First-principles data

- ethylenediamine-assisted reaction Si(OSiH3)F2-OSiH3 + H2O (aq, Si-O cleavage, SiO2 cluster model), with 3 extra explicit water molecules and 1 M etchant, via an associative route other than the lowest route identified: PBE0-D3(BJ)/SMD//B3LYP-D4 (remark: this method missed its lab check) activation free energy at 25 °C (largest rise from the reactants or any earlier minimum) 42.5 kJ mol⁻¹
- aqueous cleavage of the Sb-O bond of Sb(OH)2-OSb(OH)2 (a cluster model of the native oxide of a III-V compound of Sb) by OH⁻, plus 3 explicit H2O, etchant conc. 1 M, proceeding associatively: ωB97M-V/C-PCM//B3LYP-D4 (remark: this method missed its lab check) activation free energy at 25 °C (largest rise from the reactants or any earlier minimum) 29.6 kJ mol⁻¹, log10(k_Eyring/s⁻¹) per bond at 25 °C with 1 mol/L etchant 7.6
- the aqueous cleavage of the Si-O bond of Si(OH)F2-OSiH3 (a cluster model of SiO2) by OH⁻, 3 further explicit waters, etchant at 1 mol/L, associative path: PBE0-D3(BJ)/SMD//B3LYP-D4 (remark: this method missed its lab check) activation free energy at 25 °C (largest rise from the reactants or any earlier minimum) 55.2 kJ mol⁻¹, log10(k_Eyring/s⁻¹) per bond at 25 °C with 1 mol/L etchant 3.1
- the aqueous cleavage of the Ge-Ge bond of GeH2(GeH3)-GeH3 (a cluster model of germanium) by water (helped by HF), 3 further explicit waters, etchant at 1 mol/L, direct path with no adduct: LC-ωPBE-D3(BJ)/SMD//B3LYP-D4 (remark: this method missed its lab check; ωB97M-V's barriers for Ge and SiGe are far above those from measured etch rates) activation free energy at 25 °C (largest rise from the reactants or any earlier minimum) 177.1 kJ mol⁻¹, log10(k_Eyring/s⁻¹) per bond at 25 °C with 1 mol/L etchant -18.2